DFT results

* InGaZnO4 in the amorphous state, O atom (bonded to 1 In, 2 Ga and 1 Zn; 3.83 Å from the defect) at an O vacancy holding one H (charge -1; as H on metal; the missing O was bonded to 1 In, 1 Ga and 1 Zn; nearest metals In at 1.8 Å, Zn at 1.9 Å, Ga at 2.1 Å, In at 2.7 Å and In at 3.5 Å): HSE06 on r2SCAN geometries (remark: such values missed their lab check; a learned potential made the glass; it may ionize in a larger cell; metals trap two of the electrons, and in HSE06 such forms are almost never as stable as charge +1) ¹⁷O quadrupolar coupling constant C_Q -3.21 MHz